orthorhombic BaZn<sub>2</sub>As<sub>2</sub> was studied in harmonic phonons in HSE06 (as a correction to r2SCAN's), where its average phonon frequency (HSE06) equals 131 cm-1, its HSE06 zero-point energy equals 24.4 meV atom⁻¹, its minimum phonon frequency over cell-doubling q-points from HSE06 (negative values denote imaginary frequencies) equals 32 cm-1, its highest phonon wavenumber from the HSE06 hybrid functional equals 229 cm-1 and its 1D u<sub>rms</sub> (Zn, 0 K, HSE06) equals 0.04772 Å.
Li<sub>5</sub>YS<sub>4</sub> (Immm, No. 71) was studied in harmonic phonons in HSE06 (as a correction to r2SCAN's), where its average phonon frequency (HSE06) equals 256 cm-1, its HSE06 zero-point energy equals 47.6 meV atom⁻¹, its minimum phonon frequency over cell-doubling q-points from HSE06 (negative values denote imaginary frequencies) equals 58 cm-1, its highest phonon wavenumber from the HSE06 hybrid functional equals 461 cm-1, its 1D u<sub>rms</sub> (Li, 0 K, HSE06) equals 0.0945 Å and its Li mean force constant ⟨F⟩ from HSE06 equals 41.8 N/m.
Ba3Zr2O7 (I4/mmm) was studied in harmonic phonons in HSE06 (as a correction to r2SCAN's), where its average phonon frequency (HSE06) equals 265.3 cm-1, its HSE06 zero-point energy equals 49.3 meV atom⁻¹, its minimum phonon frequency over cell-doubling q-points from HSE06 (negative values denote imaginary frequencies) equals 30 cm-1 and its phonon ω<sub>max</sub> (HSE06) equals 792 cm-1.
Mo<sub>2</sub>O<sub>3</sub> (R-3c, No. 167) was studied in harmonic phonons in HSE06 (with PBEsol+U's Born charges), where its average phonon frequency (HSE06) equals 384 cm-1, its HSE06 zero-point energy equals 71.5 meV atom⁻¹, its minimum phonon frequency over cell-doubling q-points from HSE06 (negative values denote imaginary frequencies) equals 62 cm-1, its highest phonon wavenumber from the HSE06 hybrid functional equals 746 cm-1, its O mean force constant ⟨F⟩ from HSE06 equals 248 N/m and its average O phonon frequency (HSE06) equals 491 cm-1.
Within harmonic phonons in HSE06 (as a correction to r2SCAN's), CaTi(BO<sub>3</sub>)<sub>2</sub> (R-3, No. 148) is found to have an average phonon frequency (HSE06) of 535 cm-1, a HSE06 zero-point energy of 99.6 meV atom⁻¹, a minimum phonon frequency over cell-doubling q-points from HSE06 (negative values denote imaginary frequencies) of 92 cm-1 and a phonon ω<sub>max</sub> (HSE06) of 1418 cm-1.
Ca<sub>2</sub>CuO<sub>3</sub> (Immm, No. 71) was studied in harmonic phonons in HSE06 (with PBEsol+U's Born charges), where its average phonon frequency (HSE06) equals 301 cm-1, its HSE06 zero-point energy equals 56.0 meV atom⁻¹, its minimum phonon frequency over cell-doubling q-points from HSE06 (negative values denote imaginary frequencies) equals 82 cm-1, its highest phonon wavenumber from the HSE06 hybrid functional equals 715 cm-1, its 1D u<sub>rms</sub> (O, 0 K, HSE06) equals 0.0588 Å and its O mean force constant ⟨F⟩ from HSE06 equals 155 N/m.
ordered MgSe<sub>0.5</sub>S<sub>0.5</sub> (P-4m2, No. 115) was studied in harmonic phonons in HSE06 (as a correction to r2SCAN's), where its average phonon frequency (HSE06) equals 218 cm-1, its HSE06 zero-point energy equals 40.6 meV atom⁻¹, its lowest phonon frequency at zone-boundary wavevectors that double the primitive cell (HSE06, imaginary taken as negative) equals 61.3 cm-1 and its highest phonon wavenumber from the HSE06 hybrid functional equals 393 cm-1.
Within harmonic phonons in HSE06 (as a correction to r2SCAN's), HgGa<sub>2</sub>O<sub>4</sub> (Fd-3m, No. 227) is found to have an average phonon frequency (HSE06) of 334.4 cm-1, a HSE06 zero-point energy of 62.2 meV atom⁻¹, a minimum phonon frequency over cell-doubling q-points from HSE06 (negative values denote imaginary frequencies) of 50 cm-1 and a phonon ω<sub>max</sub> (HSE06) of 719 cm-1.